Calculated properties

Ba2ZrHfO6 in Fm-3m by vdW-DF-cx (remark: doubtful: it includes the strain energy of another functional's geometry) => total-energy difference E − E_P4/mmm -0.25 meV per atom
sodium bismuth sulfide (NaBiS2) in #43 by r2SCAN+D3(BJ) (remark: doubtful: it includes the strain energy of another functional's geometry) => total-energy difference E − E_P4/mmm -67.73 meV per atom
Sr2InTaO6 in C2/m by SevenNet-0+D3(BJ) (machine-learned potential) => total-energy difference E − E_P4/mmm -91.22 meV per atom
BaSrTi2O6 in Cm by MACE-MPA-0 (machine-learned potential) => total-energy difference E − E_P4/mmm -5.53 meV per atom
lead hafnium titanium oxide (Pb2HfTiO6) in #99 by PBE => total-energy difference E − E_P4/mmm -41.87 meV per atom
strontium tin titanium oxide (Sr2SnTiO6) in #87 by r2SCAN+rVV10 (remark: doubtful: it includes the strain energy of another functional's geometry) => total-energy difference E − E_P4/mmm -18.38 meV per atom